Calculated properties

At the DFT-r2SCAN level, an O atom (bonded to 3 In and 1 Ga; 2.80 Å from the defect) at an O vacancy (charge 0; the missing O was bonded to 2 In and 2 Ga; nearest metals Ga at 1.3 Å, In at 1.9 Å, In at 2.2 Å, Ga at 2.6 Å and Ga at 3.6 Å) in amorphous In-Ga mixed oxide with a molar In-to-Ga ratio of 1:1 (remark: such values missed their lab check; a learned potential made the glass; the sign means little, as η is near 1) shows a ¹⁷O NMR quadrupolar coupling parameter C_Q of 1.87 MHz and an EFG asymmetry parameter η of 0.99.

At the LAK on r²SCAN geometries level, an O atom (bonded to 2 Ga and 1 Zn; 2.88 Å from the defect) at an O vacancy (charge +2; the missing O was bonded to 2 Ga and 2 Zn; nearest metals Zn at 2.1 Å, Ga at 2.5 Å, Ga at 2.6 Å, Ga at 2.6 Å and Zn at 2.7 Å) in amorphous Ga-Zn mixed oxide with a molar Ga-to-Zn ratio of 1:2 (remark: such values missed their lab check; a learned potential made the glass) shows a ¹⁷O NMR quadrupolar coupling parameter C_Q of 4.15 MHz.